one Cl2 molecule on free-standing graphene with a six-atom hole (one ring), dissociated and chemisorbed by HSE06-D3(BJ) on r²SCAN+rVV10 geometries (remark: one such state, which may not be the lowest) -> m_opp,max within the PAW sphere 0.55 μ_B, largest absolute atomic moment inside the PAW augmentation sphere 0.55 μ_B